{"formula": "GaPO4 (gallium phosphate)", "sg": "I-4", "xc": "DFT-r2SCAN", "G [GPa]": 20, "Young's modulus E [GPa]": 48}
{"formula": "NdTcB2O8", "sg": "P1", "xc": "r2SCAN+rVV10", "G [GPa]": 25, "Young's modulus E [GPa]": 63}
{"formula": "CaSnO2F2", "sg": "P2_1/c", "xc": "r2SCAN+rVV10", "G [GPa]": 50, "Young's modulus E [GPa]": 132}
{"formula": "CaPtZn4Si2", "sg": "P4/mmm", "xc": "DFT-r2SCAN", "G [GPa]": 31, "Young's modulus E [GPa]": 83}
{"formula": "marcasite-type osmium diphosphide", "xc": "DFT-PBE", "G [GPa]": 156, "Young's modulus E [GPa]": 375}
{"formula": "pyrite-type silicon diphosphide", "sg": "Pa-3", "case": "nonmagnetic calculation", "xc": "DFT-PBE", "G [GPa]": 78, "Young's modulus E [GPa]": 188}
{"formula": "ThSe2", "sg": "Fm-3m", "xc": "r2SCAN+rVV10", "G [GPa]": 23.3, "Young's modulus E [GPa]": 63.9}
{"formula": "ZrMnNi2", "sg": "Fm-3m", "xc": "DFT-r2SCAN", "G [GPa]": 40, "Young's modulus E [GPa]": 110}
{"formula": "ThPtSi", "sg": "I4_1md", "xc": "DFT-r2SCAN", "G [GPa]": 42, "Young's modulus E [GPa]": 115}
{"formula": "natisite-type lithium titanium silicate", "xc": "DFT-r2SCAN", "G [GPa]": 69, "Young's modulus E [GPa]": 171}
{"formula": "Mn2NiCuAs2", "sg": "P-4m2", "xc": "DFT-r2SCAN", "G [GPa]": 41.8, "Young's modulus E [GPa]": 112}
{"formula": "BaPtHg", "sg": "P6_3/mmc", "xc": "r2SCAN+rVV10", "G [GPa]": 14, "Young's modulus E [GPa]": 39}
{"formula": "Nb2Co2GaSb", "sg": "I-42d", "xc": "r2SCAN+rVV10", "G [GPa]": 97, "Young's modulus E [GPa]": 246}
{"formula": "La4YS4Cl", "sg": "C2/m", "xc": "DFT-r2SCAN", "G [GPa]": 35, "Young's modulus E [GPa]": 92}
{"formula": "Ag2HgP2", "sg": "Cmcm", "xc": "r2SCAN+rVV10", "G [GPa]": 16, "Young's modulus E [GPa]": 43}
{"formula": "LiZnGe", "sg": "P-6m2", "xc": "DFT-r2SCAN", "G [GPa]": 39, "Young's modulus E [GPa]": 95}
{"formula": "Ba3Bi2O7", "sg": "I4/mmm", "xc": "DFT-r2SCAN", "G [GPa]": 52, "Young's modulus E [GPa]": 133}
{"formula": "Bi2CdMnO6", "sg": "R3", "xc": "r2SCAN+rVV10", "G [GPa]": 55, "Young's modulus E [GPa]": 144}
{"formula": "LiIrTe2", "sg": "P-3m1", "xc": "DFT-r2SCAN", "G [GPa]": 36, "Young's modulus E [GPa]": 88}
{"formula": "PaAl3", "sg": "Pm-3m", "xc": "DFT-r2SCAN", "G [GPa]": 67, "Young's modulus E [GPa]": 165}
{"formula": "RuMo2Se4", "sg": "P-1", "case": "no spin", "xc": "DFT-r2SCAN", "G [GPa]": 31, "Young's modulus E [GPa]": 77}
{"formula": "Li2PtSi", "sg": "F-43m", "xc": "DFT-r2SCAN", "G [GPa]": 52, "Young's modulus E [GPa]": 134}
{"formula": "LaZnIn", "sg": "P6_3/mmc", "xc": "DFT-r2SCAN", "G [GPa]": 37, "Young's modulus E [GPa]": 92}
{"formula": "K2PtS2", "sg": "Immm", "xc": "DFT-r2SCAN", "G [GPa]": 22, "Young's modulus E [GPa]": 55}
{"formula": "half-Heusler LuPdBi", "sg": "F-43m", "xc": "r2SCAN+rVV10", "G [GPa]": 44, "Young's modulus E [GPa]": 114}
{"formula": "B2 PdAl", "xc": "DFT-PBE", "G [GPa]": 51.6, "Young's modulus E [GPa]": 139}
{"formula": "ZnTe (zinc telluride)", "sg": "P6_422", "experiment": "ZnTe (F-43m): shear modulus = 23.5 GPa, Young's modulus = 61.3 GPa (bulk sample, nanoindentation)", "xc": "r2SCAN+rVV10", "G [GPa]": 31, "Young's modulus E [GPa]": 80}
{"formula": "NbVCN", "sg": "R3m", "xc": "DFT-r2SCAN", "G [GPa]": 161.9, "Young's modulus E [GPa]": 412}
{"formula": "Ta2MoN3", "sg": "P6_3/mmc", "xc": "DFT-PBE", "G [GPa]": 242.6, "Young's modulus E [GPa]": 587}
{"formula": "jadeite (NaAlSi2O6)", "experiment": "shear modulus = 84 GPa (clinopyroxene)", "xc": "DFT-r2SCAN", "G [GPa]": 88.4, "Young's modulus E [GPa]": 219}
{"formula": "Pb2MoO5", "sg": "C2/m", "xc": "r2SCAN+rVV10", "G [GPa]": 19, "Young's modulus E [GPa]": 49}
{"formula": "KMn5O10", "sg": "P2_1/c", "xc": "r2SCAN+U", "G [GPa]": 21.5, "Young's modulus E [GPa]": 54}